First-principles data

SnGa₂NiAg₂La₃ (Ima2) by DFT-PBEsol -> N(E) within ~0.4 eV of E_F 0.680 states/eV per atom, E − E(Amm2 ordering) 3.046 meV/atom
W₅Mn (Cmmm), spins alternating (001) planes by DFT-PBEsol -> N(E) within ~0.4 eV of E_F 0.812 states/eV per atom, max. atomic spin moment m_s 0.842 μB
Ni₂Co₂RuSi₁₀ (R3m) by HISS -> N(E) within ~0.4 eV of E_F 0.199 states/eV per atom
NiCo₂Fe₃Mn₆ (Cm), Cm order with 67% unlike pairs by HSEsol -> N(E) within ~0.4 eV of E_F 0.816 states/eV per atom
PtCoBa₂N (P4/mmm) by DFT (r2SCAN) -> N(E) within ~0.4 eV of E_F 0.338 states/eV per atom, max. atomic spin moment m_s 1.453 μB
Ni₆Rh₃V₂Ta (C2/m), +3% biaxial strain in the (100) plane by r2SCAN+SOC -> N(E) within ~0.4 eV of E_F 0.920 states/eV per atom
Sn₃TiS₄Se₄ (Pm), +3% uniaxial strain along [010] by TM -> N(E) within ~0.4 eV of E_F 0.257 states/eV per atom
Al₆CoFeMn₄ (Amm2) by DFT (r2SCAN) (remark: doubtful) -> N(E) within ~0.4 eV of E_F 0.631 states/eV per atom, spin polarisation of the electronic states near the Fermi level -27.74 %, max. atomic spin moment m_s 2.816 μB
AuNi₂Pd₉ (P4/mmm), at 6 GPa by DFT (LDA) -> N(E) within ~0.4 eV of E_F 1.506 states/eV per atom, spin polarisation of the electronic states near the Fermi level -27.53 %, max. atomic spin moment m_s 0.777 μB
Cd₅MgSe₆ (P6̄2m), on the lattice of Ca5MgSe6 by vdW-DF-cx -> N(E) within ~0.4 eV of E_F 0.211 states/eV per atom
Ti₃LuC₃ (Cc) by TASK -> N(E) within ~0.4 eV of E_F 0.527 states/eV per atom
ZrHf₃Sb₂As₂ (P3̄m1), P-3m1 order with 20% unlike pairs by optPBE-vdW -> N(E) within ~0.4 eV of E_F 0.294 states/eV per atom
NbPt4S6Se4 (P3m1), +2.4% uniaxial strain along [11-20], other dimensions held by r2SCAN+rVV10 -> N(E) within ~0.4 eV of E_F 0.208 states/eV per atom, strain energy 6.028 meV/atom, applied uniaxial stress (σ > 0 for tension) 4.029 GPa
HfMoSn2S8 (C2/m), +1.6% biaxial strain in the (001) plane, other dimensions held by DFT (r2SCAN) -> N(E) within ~0.4 eV of E_F 0.438 states/eV per atom, strain energy 3.463 meV/atom, direction-averaged in-plane stress σ_ip (positive for tension) 1.577 GPa
ordered HfS₀.₅Te₁.₅ (C2/m), +1% biaxial strain in the (100) plane by rev-vdW-DF2 -> N(E) within ~0.4 eV of E_F 0.239 states/eV per atom, strain energy 1.469 meV/atom, direction-averaged in-plane stress σ_ip (positive for tension) 0.853 GPa
AgPSe (Pnma), +1.6% biaxial strain in the (001) plane, other dimensions held by DFT-PBEsol -> N(E) within ~0.4 eV of E_F 0.172 states/eV per atom, strain energy 4.154 meV/atom, direction-averaged in-plane stress σ_ip (positive for tension) 1.865 GPa
Mg2Ge (Pnma) by WC -> N(E) within ~0.4 eV of E_F 0.210 states/eV per atom
Co₄NbTi₂Ge₄ (Immm), +1.5% biaxial strain in the (010) plane by BEEF-vdW -> N(E) within ~0.4 eV of E_F 0.790 states/eV per atom
Ag₃SbO₄ (P4̄3n) by r2SCAN+rVV10 -> N(E) within ~0.4 eV of E_F 0.389 states/eV per atom
Au₂Li₂Mg₆Ba (Amm2) by DFT-PBEsol -> N(E) within ~0.4 eV of E_F 0.553 states/eV per atom
MnSc₃Mg₂S₈ (R3̄m) by DFT (LDA) -> N(E) within ~0.4 eV of E_F 0.195 states/eV per atom, spin polarisation of the electronic states near the Fermi level 46.01 %, max. atomic spin moment m_s 3.662 μB
PtNiSi₄ (P2₁2₁2), on the lattice of NiPtGe4 by SCAN -> N(E) within ~0.4 eV of E_F 0.379 states/eV per atom
TaMo3Se8 (P-6m2) by DFT (LDA) -> N(E) within ~0.4 eV of E_F 0.202 states/eV per atom
CoZrSi (Pnma), +2.4% biaxial strain in the (010) plane, other dimensions held by r2SCAN+rVV10 -> N(E) within ~0.4 eV of E_F 0.671 states/eV per atom, strain energy 20.78 meV/atom, direction-averaged in-plane stress σ_ip (positive for tension) 8.997 GPa
PbPd (Pnma), on the lattice of PdSn by DFT-PBEsol -> N(E) within ~0.4 eV of E_F 0.305 states/eV per atom
Ba2Mg6Si2Ge (Imm2) by hybrid DFT (HSE06) -> N(E) within ~0.4 eV of E_F 0.305 states/eV per atom
CuCo₄Se₈ (F4̄3m), -1% biaxial strain in the (111) plane by DFT (r2SCAN) -> N(E) within ~0.4 eV of E_F 0.495 states/eV per atom, strain energy 0.867 meV/atom, direction-averaged in-plane stress σ_ip (positive for tension) -0.847 GPa
W₃TaSe₈ (P6̄m2), +1.6% biaxial strain in the (0001) plane by DFT (LDA) -> N(E) within ~0.4 eV of E_F 0.208 states/eV per atom
Cu₂YO₄ (I4₁/a), +3% biaxial strain in the (001) plane, other dimensions held by DFT (r2SCAN) (remark: doubtful: the average over energy may be far from the value at the Fermi level itself, and can even change the other way) -> N(E) within ~0.4 eV of E_F 0.234 states/eV per atom
FeCoPt (Pnma) by MS1 -> N(E) within ~0.4 eV of E_F 0.672 states/eV per atom, spin polarisation of the electronic states near the Fermi level -47.93 %, max. atomic spin moment m_s 2.940 μB
Sn₈Co₄Mg₄CaSr₂Ba (I4/mmm), on the lattice of BaSr2CaMg4Co4Ga8 by DFT-PBEsol -> N(E) within ~0.4 eV of E_F 0.469 states/eV per atom
V3Nb3Ge2Si (P-62m), spins ferromagnetic by DFT (r2SCAN) -> N(E) within ~0.4 eV of E_F 0.390 states/eV per atom, spin polarisation of the electronic states near the Fermi level -10.34 %, max. atomic spin moment m_s 1.423 μB